{"compound": "Sc3Ru2Ir", "space_group": "P-3m1", "method": "PET-OMat-S (machine-learned potential)", "E_form [eV per atom]": -0.71}
{"compound": "tetragonal Pt5PdCu4", "space_group": "P4/mmm, #123", "method": "HSE06 hybrid DFT", "remark": "doubtful: it includes the strain energy of another functional's geometry", "E_form [eV per atom]": -0.15}
{"compound": "orthorhombic CoAg2Ni6Cu6", "space_group": "Fmm2, #42", "method": "DFT (PBEsol)", "E_form [eV per atom]": 0.12}
{"compound": "monoclinic ordered Nb2Se1.5S1.5", "space_group": "Pm, #6", "method": "DFT (PBEsol)", "E_form [eV per atom]": -1.06}
{"compound": "monoclinic Sr2Pt2InSn3", "space_group": "Cm, #8", "method": "HSE06 hybrid DFT", "remark": "doubtful: it includes the strain energy of another functional's geometry", "E_form [eV per atom]": -0.80}
{"compound": "tetragonal VNi12Sb3", "space_group": "P4/mmm, #123", "method": "DFT-LDA", "remark": "doubtful: it includes the strain energy of another functional's geometry", "E_form [eV per atom]": -0.19}
{"compound": "monoclinic CsRbIn2As2O", "space_group": "Cm, #8", "method": "MACE-MPA-0 (machine-learned potential)", "E_form [eV per atom]": -0.76}
{"compound": "tetragonal Y2HfP3", "space_group": "I4/mmm, #139", "method": "HSE06 hybrid DFT", "remark": "doubtful: it includes the strain energy of another functional's geometry", "E_form [eV per atom]": -1.67}
{"compound": "rhombohedral Rb2K2CdP2", "space_group": "R-3m, #166", "method": "SG4", "remark": "doubtful: it includes the strain energy of another functional's geometry", "E_form [eV per atom]": -0.24}
{"compound": "hexagonal ZrMn6AlSn5", "space_group": "P-6m2, #187", "method": "r2SCAN meta-GGA", "remark": "doubtful", "E_form [eV per atom]": -0.17}
{"compound": "hexagonal SrPd2In", "space_group": "P63/mmc, #194", "method": "DFT (PBEsol)", "E_form [eV per atom]": -0.62}
{"compound": "orthorhombic Ge5SiC", "space_group": "Imm2, #44", "method": "HSE06 hybrid DFT", "E_form [eV per atom]": 0.35}
{"compound": "rhombohedral AgCu8", "space_group": "R-3, #148", "method": "PET-OMAD-S (machine-learned potential)", "E_form [eV per atom]": 0.05}
{"compound": "monoclinic La4H3F9", "space_group": "Cm, #8", "method": "HSE06 hybrid DFT", "E_form [eV per atom]": -3.39}
{"compound": "rhombohedral SrCu3", "space_group": "R-3m, #166", "method": "rev-vdW-DF2", "remark": "doubtful: it includes the strain energy of another functional's geometry", "E_form [eV per atom]": -0.09}
{"compound": "monoclinic Cd2Pb2PAs3", "space_group": "C2, #5", "method": "SevenNet-0 (machine-learned potential)", "E_form [eV per atom]": 0.06}